Task: estimate the PBEsol on r2SCAN+rVV10 geometries result for rutile-structured TiO<sub>2</sub> with 1 scandium substituted for titanium and 1 interstitially incorporated lithium per 8 formula units (most stable configuration found, cell and ions fully relaxed, P1 symmetry, ideal rutile axes (a ≤ b)) (remark: not checked against measurements).
Answer: a-axis Born effective charge averaged over the Ti atoms 5.47 e, average Born effective charge of Ti along the b axis 5.91 e, average Born effective charge of Ti along the c axis 7.04 e, a-axis Born effective charge averaged over the Sc atoms 4.30 e, average Born effective charge of Sc along the b axis 4.31 e and average Born effective charge of Sc along the c axis 5.18 e

Task: estimate the r2SCAN on r2SCAN+rVV10 geometries result for a free-standing (100) slab of polar orthorhombic (Pca21) ZrO<sub>2</sub> with 6 cation layers (polar axis c, 1×2 cell, bare, doped with 1 Al for Zr and 1 interstitial H per 51 Å² cell, dopants in the outermost cation layer) (remark: the same calculation in r2SCAN+rVV10 missed its lab check; the doped film is only metastable; the doped film is only metastable with the dopants in the middle).
Answer: Al segregation energy with respect to the middle of the slab (negative values favor segregation) -1.541 eV per Al

Q: What does r2SCAN+rVV10 give for tetrakis(ethylmethylamido)hafnium adsorbed on a full inhibitor layer of acetic acid (bound by AcOH → C2H3O2* + ½ H2; 7.4 per nm²) on clean (110) facet of W (supercell area of 1.48 nm²) (remark: not checked against measurements)?
A: The adsorption energy for molecular (undissociated) adsorption, negative if favorable is -0.69 eV.

Q: What does PBEsol + Landauer transport give for substitutional W on the Mo site at the (112)[1-10] symmetric tilt grain boundary of C11b MoSi<sub>2</sub> (solute concentration per unit boundary area: 2.44 nm⁻²) (remark: the same calculation in r2SCAN missed its lab check on pure metals' clean boundaries; the solute hardly binds there; the solute's site lies off the boundary plane; may not be converged; sensitive to the cell, as the crystal has few channels)?
A: The increase in resistance-area product over the clean boundary is -0.1 fΩ m², the RA is 13.6 fΩ m², the average electron reflection coefficient is 66.3 % and the ballistic Landauer conductance per unit area is 0.04869 ×10¹⁵ S/m².

Q: What does r2SCAN on r2SCAN+rVV10 geometries give for a Cl atom (in ClMoO2; bonded to Mo) of the adsorbed product of the step MoO2Cl2 → MoO2Cl* + Cl* on clean Ge(100)-p(2×2) with buckled dimers (adsorbed at an areal density of 0.78/nm²) (remark: the product may have lower forms; less sure, as electrons probably drifted into a level that the hole pulls down)?
A: The Bader charge of Cl with the core hole (hole charge included) is 0.10 e and the Bader electrons gained by the adsorbate upon core-hole creation (overestimates the charge transfer) is 0.54.

Q: What does ωB97M-V//ωB97X-D3(BJ) give for the gas-phase dissociative ionization e⁻ + InMe2(CH2tBu) → InMe2⁺ + CH2tBu + 2 e⁻ (remark: not checked against measurements)?
A: The thermochemical threshold at 0 K is 8.47 eV.

Task: estimate the harmonic transition-state theory on r2SCAN+rVV10//rev-vdW-DF2 result for CHC(C)O(a) → CC(C)O(a) + H(a) on the Mo(111) facet (remark: the same calculation in rev-vdW-DF2 missed its lab check on barriers).
Answer: log10 of the forward rate constant in s⁻¹ at 200 °C 0.8, log10 of the forward rate constant in s⁻¹ at 300 °C 3.0, log10 of the forward rate constant in s⁻¹ at 400 °C 4.5 and log10 of the site-normalized backward rate constant in s⁻¹ at unit coverages, 300 °C 4.6

Task: estimate the harmonic transition-state theory on r2SCAN+rVV10//rev-vdW-DF2 result for *CHCHCHCCH decomposition to *CHCHCHC + *CH over the Ni/Si-terminated (010) facet of NiSi (lattice constants b < a < c) (remark: the same calculation in rev-vdW-DF2 missed its lab check on barriers; the surface itself rearranges).
Answer: log10 of the forward rate constant in s⁻¹ at 200 °C -2.5, log10 of the forward rate constant in s⁻¹ at 300 °C 0.2, log10 of the forward rate constant in s⁻¹ at 400 °C 2.0 and log10 of the site-normalized backward rate constant in s⁻¹ at unit coverages, 300 °C -4.7